Simulation summary

rev-vdW-DF2 gives SiI₃OH(ads) on the mixed Mo–Si termination of tetragonal MoSi₂(110) a shortest Si(adsorbate)–Si(surface) bond length of 2.57 Å, a shortest interfacial I–Mo bond, adsorbate I to surface Mo of 2.83 Å, a d_O–H of the adsorbed species of 0.97 Å, a d_O–Si of the adsorbed species of 1.67 Å and a longest Si-I bond length in the adsorbate of 2.76 Å.
rev-vdW-DF2 gives SiHF₂ on Si-terminated tetragonal WSi₂(112) a shortest Si(adsorbate)–Si(surface) bond length of 2.35 Å, a d_F–Si of the adsorbed species of 1.61 Å and a d_Si–H of the adsorbed species of 1.49 Å.